Computed values

[r²SCAN with spin-orbit coupling, self-consistent] Mn4PbAs2 (P63/mmc, No. 194): magnetic anisotropy constant K (r²SCAN, self-consistent) = 11.33 MJ/m³, self-consistent r2SCAN magnetic anisotropy energy per magnetic atom = 2.329 meV
[r²SCAN] Er2Mn3Co4B6 (R-3m, No. 166): bulk modulus B = 155 GPa
[r²SCAN] ScTiPt2 (Pmm2, No. 25): magnetic moment per atom = 0.00 μB/atom
[r²SCAN+U] Cu3HgMnSbO6 (P1, No. 1): E_f = -1.11 eV per atom
[PBEsol+DMFT at 600 K with a fixed double counting] Fe8Sn (R-3, No. 148), double counting: fixed, bands: pbesol, kelvin: 600: relative DMFT spectral weight of the magnetic ions at the poorer gap edge (taken as 0 for no gap or a gap set by a wide band) = 0.00 %, mean persistent Fe moment (DMFT) = 1.94 μ_B
[r²SCAN] Ag2GaAlO4 (C2/m, No. 12): magnetic moment per atom = 0.00 μB/atom
[a fit to the RPA's screening (on r²SCAN's bands)] LaMoN3 (Pna21): inverse range of the dielectric screening = 1.43 Å⁻¹
[r²SCAN+rVV10] CdGaAsO (P63): E_f = -0.90 eV per atom
[r²SCAN+rVV10] CaSn3Ta2O12 (P2/c): E_f = -2.62 eV per atom
[HSEsol] Ge (P43212, No. 96): E_f = 0.15 eV per atom
[r²SCAN+rVV10] Ta2O5 (I41/amd, No. 141): density ρ = 7.63 g/cm3, E_hull (compound itself excluded from the hull) = 24 meV per atom, energy of cohesion = 7.53 eV per atom [experiment: Ta2O5 (phase not stated): density 8.2 g/cm³ (printed as specific gravity); Ta2O5 (rhombic): cohesive energy 7.1745 eV per atom (0 K)]
[GGA-PBEsol] LaNi2Rh5B2 (Cmmm): E_f = -0.35 eV per atom